DFT results

aqueous conversion of [In(C5H7O2)(OH)(H2O)3]⁺ (octahedral, singlet, ligand bound by 2 carbonyl O) to [In(C5H7O2)(OH)(H2O)4]⁺ (pentagonal bipyramidal, singlet, ligand bound by 2 carbonyl O), balanced by liquid water; ligand, in any protonation state: acetylacetonate; ωB97M-V/SMD//B3LYP-D4 with no outer waters (remark: not checked against measurements); standard Gibbs energy change at 25 °C 16.4 kJ/mol
clean wz-ZnO(10-10) surface, C atom (in C9H24HfN3; bonded to 3 H and C; one of 3 alike) of the adsorbed product of the step Hf(NEtMe)4 → Hf(NEtMe)3* + NEtMe*, coverage 0.75 per nm²; PBEsol ΔSCF on r²SCAN+rVV10 geometries (remark: not checked against measurements; the product may have lower forms); core-level C 1s binding-energy shift (relative to C bonded to 3 H and C in gaseous Hf(NEtMe)4) -0.06 eV
clean (111) surface of copper, surface Cu atom (bonded to 9 Cu, and to Cl of the adsorbate; level with the adsorbate-free surface's top heavy atom; one of 3 alike) beside reacted ZnCl2 (split into ClZn (on Cu) and Cl (on Cu)), coverage 1.14 per nm²; r²SCAN+rVV10 (remark: other products may be lower); shortest bond length Cu-Cu 2.48 Å; longest bond length Cu-Cu 2.62 Å; bond length Cu-Cl (to the adsorbate) 2.34 Å
β-Si3N4(0001) with 6.0 NH2 and 6.0 NH per nm², after replacing 0.7 NH2 per nm² by F, 1.50 nm² cell; r²SCAN+rVV10 (remark: from a provisional projection); mean F-Si ICOHP (added F bonded to 1 Si) -8.54 eV; mean F-Si bond order ICOBI (added F bonded to 1 Si) 0.62
InGaZnO4 in the amorphous state, H atom (of a hydroxyl; nearest O at 0.988 and 1.87 Å; its O has Ga at 1.90 Å (which has 4 O), In at 2.25 Å (6 O)) at interstitial H (charge -1; as a hydroxyl; nearest metals Ga at 2.4 Å, In at 2.6 Å, Ga at 2.7 Å, Zn at 2.8 Å and In at 3.3 Å); HSE06 on r²SCAN geometries (remark: such values missed their lab check, which had only other elements; a learned potential made the glass; it may ionize in a larger cell; metals trap two of the electrons, and in HSE06 such forms are almost never as stable as charge +1); quadrupole coupling C_Q of ²H 0.231 MHz; field-gradient asymmetry η 0.08
bare, unpassivated NiSi(010) (space group No. 62, Pnma setting, b shortest), surface Si atom (bonded to 4 Ni and Si, and to O of the adsorbate; level with the adsorbate-free surface's top heavy atom) beside intact adsorbed WOCl4, coverage 0.89 per nm²; r²SCAN ΔSCF on r²SCAN+rVV10 geometries (remark: its lab check passed, but had no case like this; the thin slab distorts; the surface is metastable, as it has a lower form; at best metastable, as a reacted form is lower); core-level Si 2p3/2 binding energy (from the Fermi level, calibrated to one measured line) 99.89 eV; core-level Si 2p3/2 binding-energy shift (relative to the substrate's own line) 0.32 eV; initial-state part of the Si 2p3/2 shift (relative to the substrate's own line) 0.08 eV; final-state (screening) part of the Si 2p3/2 shift (relative to the substrate's own line) 0.24 eV
bare Ru(0001), reaction TiCl4 → TiCl3* + Cl* at a full inhibitor layer of acetic acid (bound by AcOH → C2H3O2* + ½ H2; 7.6 per nm²), 1.57 nm² cell, gas at 10 Pa; transition-state theory on optB88-vdW//r²SCAN+rVV10 (remark: not checked against measurements; the adsorbed precursor is ionized, so this holds only at about one per cell; the inhibitors move aside, over an unknown barrier; the product can fall back, so it assumes a further step that takes 1 s; with estimated vibrations); log10 of the net rate per site in s⁻¹, ignoring competing reactions (150 °C) -21.0; log10 of the net rate per site in s⁻¹, ignoring competing reactions (250 °C) -19.4; log10 of the net rate per site in s⁻¹, ignoring competing reactions (350 °C) -18.3
gas-phase dissociation dmbd → CH3C(CH2)C(CH)CH3 + H, parent molecule: 2,3-dimethyl-1,3-butadiene; CCSD(T)//ωB97X-D3(BJ) (remark: not checked against measurements); bond dissociation energy at 0 K 4.75 eV